Calculated properties

We ran DFT-PBEsol on Hf₄Mn₂Fe₅Co [C2/m] and found that its formation energy is -0.34 eV/atom.
When La₂Rh₂Pd [P4/mbm] is calculated with PET-MAD-S 1.6 (machine-learned potential), the formation energy is -0.74 eV/atom.
We ran hybrid DFT (HSE06) on Co₃Ag₂PdSb₆ [R3̄] and found that its formation energy is -0.04 eV/atom.
We ran DFT (LDA) on Nb₂Te₃ [C2/m] (remark: doubtful: it includes the strain energy of another functional's geometry) and found that its formation energy is -0.47 eV/atom.
When Fe2Co3PtNi2 [Cmmm] is calculated with r2SCAN+rVV10 (remark: doubtful: it includes the strain energy of another functional's geometry), the formation energy is -0.13 eV/atom.
When La₂Pt₃HfGe₄ [P4̄m2] is calculated with r2SCAN+SOC, the formation energy is -1.01 eV/atom.
We ran vdW-DF3-opt2 on a sheet of HfSbTe₄ [C2/m] (thickness 1 layer) (remark: doubtful: it includes the strain energy of another functional's geometry) and found that its formation energy is -0.32 eV/atom.
We ran r2SCAN+D3(BJ)-ATM on MgY2Au [P4/mmm] and found that its formation energy is -0.53 eV/atom.
When Nb₅Ru₆Pd [Immm] is calculated with PET-OMat-S (machine-learned potential), the formation energy is -0.20 eV/atom.
When W2Ga2Al7 [C2/m] is calculated with DFT-PBEsol, the formation energy is -0.06 eV/atom.
When Ca₃Cu₇ZnAg [R3̄m] is calculated with DFT (r2SCAN), the formation energy is -0.12 eV/atom.
When Sr4Si3GeF4 [Pm] is calculated with AM05 (remark: doubtful: it includes the strain energy of another functional's geometry), the formation energy is -2.09 eV/atom.
When a sheet of TaPt2SSe5 [Cm] (1 layer) is calculated with HSE06+D3(BJ) (remark: doubtful: it includes the strain energy of another functional's geometry), the formation energy is -0.35 eV/atom.
We ran r2SCAN+D3(BJ) on TaNbMoWSe₈ [Pm] and found that its formation energy is -0.81 eV/atom.
When LaNi2SbN [Cmcm] is calculated with r2SCAN+rVV10, the formation energy is -0.75 eV/atom.
We ran r2SCAN+rVV10 on Ru4NiAl2Ge3 [Cm] (remark: doubtful: it includes the strain energy of another functional's geometry) and found that its formation energy is -0.42 eV/atom.
When Ba₂IrPdIn₄ [Amm2] is calculated with DFT (r2SCAN), the formation energy is -0.59 eV/atom.
We ran BEEF-vdW on K2Na2Ag2SbBi [Pm] and found that its formation energy is -0.33 eV/atom.
When tetragonal yttrium niobate [I4₁/a] is calculated with DFT-PBEsol, the formation energy is -3.25 eV/atom.
We ran DFT-PBEsol on Ba₂Sr₃Au₂O₈ [Fmm2] and found that its formation energy is -2.05 eV/atom.
We ran rVV10 on Sb₄S₂SeTe₃ [Cm] and found that its formation energy is -0.20 eV/atom.
When BaPdIn [P2₁3] is calculated with hybrid DFT (HSE06) (remark: doubtful: it includes the strain energy of another functional's geometry), the formation energy is -0.70 eV/atom.
We ran DFT (r2SCAN) on MgRuCoSi [F4̄3m] and found that its formation energy is -0.30 eV/atom.
When Sc₅SiSe₂S₂ [C2/m] is calculated with SCAN (remark: doubtful: it includes the strain energy of another functional's geometry), the formation energy is -1.75 eV/atom.
When HgTl4S2 [P-1] is calculated with r2SCAN+SOC (remark: doubtful: it includes the strain energy of another functional's geometry), the formation energy is -0.28 eV/atom.
When La₆P₅S [C2/m] is calculated with DFT-PBEsol, the formation energy is -1.72 eV/atom.
When YIrZn [Cmcm] is calculated with hybrid DFT (HSE06) (remark: doubtful: it includes the strain energy of another functional's geometry), the formation energy is -0.76 eV/atom.
We ran DFT (LDA) on a sheet of Zr₂TiSn₂Se₁₀ [C2/m] (thickness 1 layer) (remark: doubtful: it includes the strain energy of another functional's geometry) and found that its formation energy is -0.84 eV/atom.
When a sheet of In₂Ga₂Se₃Te [Pm] (thickness 1 layer) is calculated with vdW-DF2, the formation energy is -0.44 eV/atom.
We ran hybrid DFT (HSE06) on Ta₂W₂C₃Si [C2/m] (remark: doubtful: it includes the strain energy of another functional's geometry) and found that its formation energy is -0.04 eV/atom.
We ran r2SCAN+SOC on CuGeAsSe [R3m] (remark: doubtful: it includes the strain energy of another functional's geometry) and found that its formation energy is -0.19 eV/atom.
When InAl₂NAs₂ [Cm] is calculated with DFT-PBEsol, the formation energy is -0.38 eV/atom.